DFT results

At the HSE06 on r²SCAN geometries level, an extra Zn atom in porous OSG (SiCOH) with CH3:Si = 2:3 (mean over the most stable site of each cell) (remark: not checked against measurements; the glass is a bond-switching model) shows a (2+/0) thermodynamic transition level above the valence band edge of 2.59 eV.
At the rev-vdW-DF2 level, an extra S atom at an interstitial site inside free-standing Janus monolayer MoSSe in the 2H phase (remark: the same atoms are lower as another defect; such values missed their lab check) shows a (0/-) thermodynamic transition level above the valence band edge of 1.92 eV, a (0/-) thermodynamic transition level below the conduction band edge of -0.30 eV and a vacuum-aligned ε(0/-1) of -3.95 eV.
According to dielectric-dependent range-separated hybrid r²SCAN, free-standing 2H-MoSe₂ monolayer with Ti at the Mo site (remark: such values missed their lab check) has a (+/0) thermodynamic transition level above the valence band edge of 0.25 eV, a (+/0) thermodynamic transition level below the conduction band edge of 2.18 eV, a vacuum-aligned ε(+1/0) of -5.73 eV, a (0/-) thermodynamic transition level above the valence band edge of 1.05 eV, a (0/-) thermodynamic transition level below the conduction band edge of 1.39 eV and a vacuum-aligned ε(0/-1) of -4.94 eV.
At the DD-RSH-CAM + a hydrogenic model with r²SCAN's band mass level, interstitial Al in beta-MoSi2 in P6222 (remark: an unsure finite-size correction; a lower state may be missing; the guest may have taken a host atom's site; this method missed its lab check) shows a (+/0) thermodynamic transition level above the valence band edge of 0.36 eV and a (+/0) thermodynamic transition level below the conduction band edge of 0.00 eV.
According to DFT (r2SCAN), Rh_Si in β-silicon nitride in P6₃/m, #176 (total magnetic moment 1 μB for q = 0 and 2 μB for q = -1) (remark: this method missed its lab check) has a (0/-) thermodynamic transition level above the valence band edge of 1.72 eV and a (0/-) thermodynamic transition level below the conduction band edge of 3.27 eV.
At the hybrid DFT (HSE06) level, Er_Si in zincblende GeSi (remark: not converged with the cell's size; a charge may not be stable; not checked against measurements; 4f levels left out) shows a (+/0) thermodynamic transition level above the valence band edge of 0.22 eV, a (+/0) thermodynamic transition level below the conduction band edge of 0.87 eV, a (0/-) thermodynamic transition level above the valence band edge of 0.38 eV and a (0/-) thermodynamic transition level below the conduction band edge of 0.71 eV.
At the DD-RSH-CAM level, Sn_Mo in 3R-molybdenum disulphide in R3m, #160 shows a (0/-) thermodynamic transition level above the valence band edge of 0.26 eV, a (0/-) thermodynamic transition level below the conduction band edge of 1.12 eV, a (-/2-) thermodynamic transition level above the valence band edge of 0.80 eV and a (-/2-) thermodynamic transition level below the conduction band edge of 0.58 eV.
According to DD-RSH-CAM, vanadium (V, which isn't a vacancy) on Si's site in 4H-SiC in P63mc (on the 2a site with 4 C neighbours at a mean 1.88 Å) (remark: less sure for a partly filled d or f shell; this method missed its lab check) has a (+/0) thermodynamic transition level above the valence band edge of 0.96 eV, a (+/0) thermodynamic transition level below the conduction band edge of 2.38 eV, a (0/-) thermodynamic transition level above the valence band edge of 1.79 eV and a (0/-) thermodynamic transition level below the conduction band edge of 1.55 eV.
At the DFT (r2SCAN) level, a C_Ge-Hᵢ pair in germanium-I (spin state with total moment 1 μB for defect charge 0 and 0 μB for defect charge -1, metastable form of the defect at charge 0) (remark: it has rearranged away from the named sites; one charge would lose its carrier to a band; depends on the cell's size; this method missed its lab check) shows a (0/-) thermodynamic transition level above the valence band edge of -0.03 eV and a (0/-) thermodynamic transition level below the conduction band edge of 0.48 eV.
According to r²SCAN+rVV10 with HSE06 band edges, Nᵢ in zincblende indium(III) arsenide (remark: a lower state may be missing; spin-orbit coupling matters here, and is left out; this method missed its lab check) has a (+/0) thermodynamic transition level above the valence band edge of 0.29 eV and a (+/0) thermodynamic transition level below the conduction band edge of 0.14 eV.
According to hybrid DFT (HSE06), isolated germanium adatom on an unsupported 2H-WSe₂ monolayer (remark: such values missed their lab check) has a (2+/+) thermodynamic transition level above the valence band edge of -0.07 eV, a (2+/+) thermodynamic transition level below the conduction band edge of 2.14 eV, a vacuum-aligned ε(+2/+1) of -5.54 eV, a (+/0) thermodynamic transition level above the valence band edge of 0.64 eV, a (+/0) thermodynamic transition level below the conduction band edge of 1.44 eV and a vacuum-aligned ε(+1/0) of -4.84 eV.
According to DD-r²SCAN, a Va_O-Hᵢ pair in wurtzite zinc(II) oxide (spin state with total moment 1 μB for defect charge +2 and 0 μB for defect charge +1, metastable form of the defect at charge +1) (remark: one charge is never the lowest (negative U); the pair isn't bound at some charges) has a (2+/+) thermodynamic transition level above the valence band edge of 1.41 eV and a (2+/+) thermodynamic transition level below the conduction band edge of 1.94 eV.
At the G₀W₀@r²SCAN + r²SCAN relaxation energies level, C_O in α-gallium(III) oxide (remark: the host's gap may be too narrow; not converged with the cell's size; not checked against measurements) shows a (-/2-) thermodynamic transition level above the valence band edge of 4.12 eV.
According to DFT (r2SCAN), Li on Zr's site in monoclinic ZrO2 in P21/c (net spin 1 μB at charge -2 and 0 μB at charge -3) (remark: one charge is never the lowest (negative U); this method missed its lab check) has a (2-/3-) thermodynamic transition level above the valence band edge of 0.61 eV and a (2-/3-) thermodynamic transition level below the conduction band edge of 3.54 eV.
At the rev-vdW-DF2 level, H adatom on free-standing monolayer h-BN (remark: such values missed their lab check) shows a (+/0) thermodynamic transition level above the valence band edge of 1.84 eV, a vacuum-aligned ε(+1/0) of -4.13 eV, a (0/-) thermodynamic transition level above the valence band edge of 1.94 eV and a vacuum-aligned ε(0/-1) of -4.03 eV.
According to G₀W₀@r²SCAN + r²SCAN relaxation energies, C on Al's site in ScAl7N8 in Cm (an ordered alloy, on the 2a site with 4 N neighbours at a mean 1.91 Å) (remark: the host's gap may be too narrow; not converged with the cell's size; not checked against measurements) has a (+/-) thermodynamic transition level above the valence band edge of 3.66 eV and a (-/2-) thermodynamic transition level above the valence band edge of 5.44 eV.